| crystal | symmetry | theory | r2SCAN-calculated ε_inf |
|---|---|---|---|
| strontium tellurate (SrTeO₄) | Pbcn | r²SCAN | 3.13 |
| CaLaAlO₄ (calcium lanthanum aluminum oxide) | P2₁2₁2₁ | r²SCAN | 3.41 |